Computed values

With Boltzmann equation in PET-OMat (on a structure that the potential relaxed and DFT didn't), we obtain for NiCdF6 (#149) (temperature: 300) a mean lattice thermal conductivity at 300 K by the Boltzmann equation in a learned potential of 2.60 W/(m K), a lattice thermal conductivity in its best direction at 300 K by the Boltzmann equation in a learned potential of 3.50 W/(m K), a lattice thermal conductivity in its worst direction at 300 K by the Boltzmann equation in a learned potential of 2.10 W/(m K), a ratio of the best direction's lattice thermal conductivity to the worst's at 300 K by the Boltzmann equation in a learned potential of 1.61, a mean lattice thermal conductivity with one isotope of each element at 300 K by the Boltzmann equation in a learned potential of 2.60 W/(m K) and a mean width of the phonons, as a share of their frequency, at 300 K by the Boltzmann equation in a learned potential of 5.6 %.